Sc2RePt3Si4 (scandium rhenium platinum silicide) in P-4m2, tetragonal, on the lattice of Y2RePt3Si4
functional: HSE12
calculated band gap: 0.00 eV